Cd2Zn4S2TeSe3 (Cm, no. 8) was studied in PET-MAD-S 1.6 (machine-learned potential), where its bulk modulus equals 57 GPa.
Within r²SCAN+SOC, the (001) surface of TiPd2 (I4/mmm) (8.6 Å film) is found to have a surface energy of 1.81 J/m2.
A Mg substitutional on Co in C15 TiCo2 (Fd-3m, no. 227) (1 in 16) was studied in HSE, where its substitution energy equals 0.74 eV.
Within GGA-PBEsol, a (001) slab of AuAsTe (P21/c, no. 14) (12.9 Å film) is found to have a mean distance to the nearest neighbour of 2.532 Å, a distance between the film's outermost nuclei of 10.90 Å and a shortest distance between two atoms of 2.448 Å.
Within HSE, Ca2RhAl3 (P63/mmc) is found to have a density of states within about 0.4 eV of the Fermi level of 0.410 states/eV per atom.
A (001) slab of MnAlSi (P4/nmm, no. 129) (17.1 Å film) was studied in GGA-PBEsol, where its magnetic moment equals 0.56 μB/atom.
Within BLYP, a Sn substitutional on Ag in L1₂-ordered Pt3Ag (1 in 8) (remark: doubtful: it includes the strain energy of another functional's geometry) is found to have a substitution energy of -0.73 eV.
rock-salt InP was studied in r²SCAN, where its density of states within about 0.4 eV of the Fermi level equals 0.425 states/eV per atom.
Within r²SCAN, a (010) slab of IrNi5 (Amm2, no. 38) (3.8 Å film) is found to have a work function of 4.49 eV.
Within HSE, Y8As4P3S (R-3m, no. 166) is found to have a density of states within about 0.4 eV of the Fermi level of 0.147 states/eV per atom.
Within HISS+SOC, a (010) slab of Hg3S2Se (Cmc21, no. 36) (10.9 Å film) is found to have a calculated smallest direct gap of 1.560 eV.
A Mg substitutional on Ni in NiSi (Pmmn, no. 59) (1 in 16) was studied in r²SCAN+rVV10, where its substitution energy equals 2.76 eV.
Within GGA-PBEsol, Ru7Co3 (P-6m2, no. 187) is found to have a lattice constant a of 2.654 Å and a lattice constant c of 20.55 Å.
A two-dimensional (2D) nanosheet of Ag2HfCl6 was studied in r²SCAN, where its electron affinity equals 4.11 eV.
Mg2VO4 (Fd-3m, no. 227) was studied in MVS, where its density of states within about 0.4 eV of the Fermi level equals 0.372 states/eV per atom, its spin polarisation near the Fermi level equals 100 % and its largest spin moment on one atom equals 0.959 μB.
A (110) thin film of LuCd (about 13 Å thick, with Pd for the outermost Cd) was studied in HSE, where its calculated band gap equals 0.00 eV.